First-principles data

## monoclinic TaVSbTe6 in P2
r2SCAN+rVV10 results
calculated band gap: 0.0 eV

## full-Heusler Fe2NbAl in Fm-3m
r²SCAN results
calculated band gap: 0.6 eV

## orthorhombic Ca2RuSbO7 in Imma
HSE06 results
calculated band gap: 2.3 eV

## orthorhombic TbMo2Fe10 in Immm
PBEsol results
remark: 4f levels left out
calculated band gap: 0.0 eV

## CrRu4Ga2Al in I41/amd
r²SCAN results
calculated band gap: 0.0 eV

## antiperovskite Ca3SnO in Pm-3m
r2SCAN+rVV10 results
remark: without spin-orbit coupling
calculated band gap: 0.1 eV

## tetragonal Sr2ReO4 in I4/mmm
HSE06 results
calculated band gap: 2.2 eV

## triclinic SnPO3Cl3 in P-1
r²SCAN results
calculated band gap: 3.8 eV

## rhombohedral MgAu4Al3 in R3
r²SCAN results
calculated band gap: 0.0 eV

## monoclinic Pb3Os2O8 in P2
HSE06 results
calculated band gap: 0.8 eV

## monoclinic Co3AuO6 in P2/m
HSE06 results
calculated band gap: 2.6 eV

## Ca3RuCu2 in Cmcm, no spin
r²SCAN results
calculated band gap: 0.0 eV

## cubic Ti4Mn2C in Fd-3m
r²SCAN results
calculated band gap: 0.0 eV

## orthorhombic Dy2MgS4 in Cmc21
HSE06 results
remark: 4f levels left out
calculated band gap: 2.2 eV
measured: Dy2MgS4 (monoclinic): band gap 2.38 eV (single crystal)

## monoclinic Nd2PdBi in P21/c, non-spin-polarized
r²SCAN results
remark: 4f levels left out
calculated band gap: 0.0 eV

## monoclinic HfZr2O6 in P21/c
r²SCAN results
calculated band gap: 4.2 eV